Simulation summary

| Crystal | Case | Theory | Shortest bond length between an N atom of the adsorbate and an Rh atom of the surface [angstrom] |
|---|---|---|---|
| NH on clean Rh(111) | coverage 1.01 per nm², intact | vdW-DF2 | 2.01 |